Q: What does r2SCAN+rVV10 give for the reaction Al* + 3 F* + 2 SiH4(g) → AlH2F(g) + 2 SiH3F(g) at the added Al atom (originally bonded to 5 F) on α-AlF3 (01-12) surface with one additional AlF3 unit on it (surface area of 1.92 nm² per cell) (remark: this method missed its lab check on which materials etch)?
A: The energy of the overall reaction per atom removed is 4.67 eV.

Task: estimate the optB88-vdW//rev-vdW-DF2 result for adsorbed CH3C(CH3)NCCH2 on Si-terminated NiSi2(111) (remark: the same calculation in rev-vdW-DF2 missed its lab check).
Answer: formation energy taking CH4(g), NH3(g) and H2(g) as reference states 4.64 eV

Task: estimate the LDA result for an antiparallel PtSe2/SnS2 heterobilayer with AbC BaC stacking (PtSe2 on top) (stacking order: bottom → top, anions: uppercase, in-plane lattices: strained to match) (remark: not checked against measurements; rough, as the gap is nearly or fully closed).
Answer: valence-band maximum (VBM) vs. vacuum above the slab -5.787 eV and vacuum-aligned CBM (top-side vacuum reference) -5.670 eV

Q: What does harmonic transition-state theory on r2SCAN+rVV10//rev-vdW-DF2 give for CH3C(CH)N* → CH2C(CH)N* + H* on the Si-terminated CoSi2(111) surface (remark: the same calculation in rev-vdW-DF2 missed its lab check on barriers)?
A: The log₁₀ of the forward rate constant k_f (s⁻¹) at 200 °C is 1.5, the log₁₀ of the forward rate constant k_f (s⁻¹) at 300 °C is 3.4, the log₁₀ of the forward rate constant k_f (s⁻¹) at 400 °C is 4.7 and the base-10 logarithm of the per-site reverse rate constant in s⁻¹ at 300 °C and unit coverages is 6.1.

Task: estimate the transition-state theory on HSE06-D3(BJ)//r2SCAN+rVV10 result for the reaction O-[C3H9Si]* + MoO2Br2 → O-MoOBr2(O[C3H9Si])* at a full inhibitor layer of (dimethylamino)trimethylsilane (bound by SiMe3(NMe2) + H* → SiC3H9* + C2H7N; 2.8 per nm²) on amorphous SiO2 with 4.1 OH per nm² (1.45 nm² cell, gas at 10 Pa) (remark: not checked against measurements; one patch of a glass that a learned potential made; the slab has a lower form; with estimated vibrations).
Answer: lg(k/s⁻¹) for the reaction starting from the adsorbed state, 400 °C -0.8

Task: estimate the r2SCAN+rVV10 result for one H2O molecule in amorphous Si2N2O (at one cell's lowest site, centred 2.23 Å from the nearest atom of the undisturbed glass, closest contact H to N 1.69 Å, at rest) (remark: a learned potential made the glass; for the intact gas, which may also react with the glass).
Answer: 7th highest harmonic vibrational wavenumber of the guest in the rigid glass 390 1/cm, 8th highest harmonic vibrational wavenumber of the guest in the rigid glass 320 1/cm and 9th highest harmonic vibrational wavenumber of the guest in the rigid glass 240 1/cm

Task: estimate the ωB97M-V//ωB97X-D3(BJ) result for gaseous TaCl2I (name: dichloroiodotantalum) (remark: a ground state's spin is unsure).
Answer: cation relaxation energy (E_relaxed − E_neutral geometry) -0.21 eV and anion relaxation energy (E_relaxed − E_neutral geometry) -0.27 eV

Q: What does LAK on r2SCAN geometries give for a Zn atom (bonded to 5 O; 3.89 Å from the defect) at an O vacancy (charge 0; the missing O was bonded to 1 In, 1 Ga and 2 Zn; nearest metals Zn at 1.5 Å, Ga at 2.0 Å, Zn at 2.3 Å, In at 2.9 Å and Ga at 3.3 Å) in glassy InGaZnO4 (remark: such values missed their lab check; a learned potential made the glass)?
A: The C_Q(⁶⁷Zn) is 13.8 MHz.

Task: estimate the r2SCAN-D4//ωB97X-D3(BJ) result for the reactant complex of the gas-phase ligand exchange Cu(iPr-amd) + Al(CH3)2Cl → CuCl + Al(iPr-amd)(CH3)2 (singlet; iPr-amd: N,N'-diisopropylacetamidinate) (remark: not checked against measurements).
Answer: enthalpy relative to the separated reactants at 298 K -255.5 kJ/mol

Task: estimate the rev-vdW-DF2 result for the reaction SiCl2I* → SiClI* + Cl* on Mo/Si-terminated tetragonal MoSi2(110).
Answer: breaking Cl-Si bond distance at the TS 3.17 Å, magnitude of the imaginary vibrational wavenumber at the saddle point, slab kept rigid 27 1/cm, net Bader charge of the adsorbate at the transition state -0.69 e and ZPE difference between transition state and initial state -0.01 eV

Q: What does PBE0-D3(BJ) give for gaseous Zn(SiH3)Cl?
A: The molecular dipole moment is 2.15 D, the ε_HOMO is -8.33 eV, the computed HOMO/LUMO gap, ΔE_H-L is 7.22 eV, the ZPE correction to the electronic energy is 67.2 kJ/mol, the standard entropy S° at 298 K is 309 J/(mol K) and the wavenumber of the strongest IR-active mode in the harmonic approximation is 853 1/cm.

Q: What does transition-state theory on HSE06-D3(BJ)//r2SCAN+rVV10 give for the reaction SiH3CH3(g) → SiH2CH3* + H* (dissociative adsorption) at the two atoms of one dimer (bare Ge and bare Ge) on otherwise H-covered Ge(001)-2×1 (2.56 nm² cell) (remark: r2SCAN+rVV10 missed its lab check on barriers)?
A: The decadic logarithm of the rate per available site in 1/s, from the gas phase over the barrier, at 1 Torr and 300 °C is 0.6, the decadic logarithm of the rate per available site in 1/s, from the gas phase over the barrier, at 1 Torr and 400 °C is 0.9, the decadic logarithm of the rate per available site in 1/s, from the gas phase over the barrier, at 1 Torr and 500 °C is 1.0, the log k (base 10, s⁻¹) referenced to the adsorbed state, T = 300 °C is 6.5, the log k (base 10, s⁻¹) referenced to the adsorbed state, T = 400 °C is 7.4 and the log k (base 10, s⁻¹) referenced to the adsorbed state, T = 500 °C is 8.0.

Task: estimate the r2SCAN+rVV10 result for the Wulff shape of wurtzite (P63mc) AlN (with water at a chemical potential of -1.5 eV from a free molecule's energy at 0 K, built from the faces (0001), (10-10), (11-20)) (remark: not checked against measurements).
Answer: area share of the (10-10) faces 0.0 %, area share of the (0001) faces 11 % and area share of the (11-20) faces 89 %

Q: What does harmonic transition-state theory on optB88-vdW//rev-vdW-DF2 give for CHCHCHCHCH* + O* → CHCHCHCHC* + OH* on Ru(0001) (remark: the same calculation in rev-vdW-DF2 missed its lab check on barriers)?
A: The log10 of the forward rate constant in s⁻¹ at 200 °C, per site at unit coverages is -0.7, the log10 of the forward rate constant in s⁻¹ at 300 °C, per site at unit coverages is 1.8, the log10 of the forward rate constant in s⁻¹ at 400 °C, per site at unit coverages is 3.5 and the base-10 logarithm of the per-site reverse rate constant in s⁻¹ at 300 °C and unit coverages is 3.5.

Task: estimate the HSE06 on r2SCAN geometries result for an In atom (bonded to 6 O; 2.84 Å from the defect) at interstitial H (charge -1; as a hydroxyl; nearest metals Ga at 2.4 Å, Zn at 2.6 Å, Zn at 2.6 Å, In at 2.8 Å and Ga at 2.9 Å) in amorphous In-Ga-Zn oxide (In:Ga:Zn = 2:2:1) (remark: such values missed their lab check, which had only other elements; a learned potential made the glass; it may ionize in a larger cell; metals trap two of the electrons, and in HSE06 such forms are almost never as stable as charge +1).
Answer: ¹¹⁵In quadrupole coupling C_Q (eQV_zz/h) -125 MHz

Task: estimate the transition-state theory on rev-vdW-DF2//r2SCAN+rVV10 result for RuO4 adsorbed on a full inhibitor layer of (dimethylamino)dimethyl(octyl)silane (bound by SiMe2(nOct)(NMe2) → SiC12H28N* + ½ H2; 1.3 per nm²) on clean Cu(111) (A = 1.48 nm² per cell) (remark: not checked against measurements; with estimated vibrations).
Answer: activation energy for molecular desorption from the Arrhenius equation at 250 °C 2.88 eV, log10 k_des (k_des in s⁻¹) for desorption of the intact molecule at 150 °C -17.3, log10 k_des (k_des in s⁻¹) for desorption of the intact molecule at 250 °C -10.7 and log10 k_des (k_des in s⁻¹) for desorption of the intact molecule at 350 °C -6.3